crystal	symmetry	measured	functional	heat of formation [eV per atom]
NaMgVO4	Cmcm	-	r²SCAN	-2.66
monoclinic Hg2InSe3I	C2/m	-	r2SCAN+rVV10	-0.36
monoclinic Ti2O3(C2O4)	C2/m	-	r2SCAN+D4	-2.23
hexagonal FGT (Fe3GeTe2)	P63/mmc	-	r2SCAN+rVV10	-0.08
orthorhombic Na2TiS3	Imm2	-	r2SCAN+rVV10	-1.49
monoclinic ZnN4H8Cl2	C2/m	-	r2SCAN+D4	-0.47
tetragonal NaSrU2N5	P4/mmm	-	r²SCAN	-1.13
rhombohedral zirconium nitride iodide (ZrNI)	R-3m	-	r2SCAN+rVV10	-1.65
tetragonal Zn2GeS4	I-4	-	HSE	-0.70
β-TeI	C2/m	TeI (α, P-1): formation enthalpy -7.95 kJ/mol (298.15 K, vapour pressure)	r2SCAN+rVV10	-0.09
trigonal CsBe2Cl5	P31m	-	r2SCAN+rVV10	-1.92
rhombohedral La5NS4	R-3m	-	r²SCAN	-2.24
orthorhombic lithium hydrogen selenide (LiHSe)	Ama2	-	r²SCAN	-0.74
Tl2(IO3)I	P-1	-	r2SCAN+rVV10	-0.61
orthorhombic RaHgS2	Cmc21	-	vdW-DF-cx	-1.17
hexagonal HfTi2	P6/mmm	-	r²SCAN	-0.02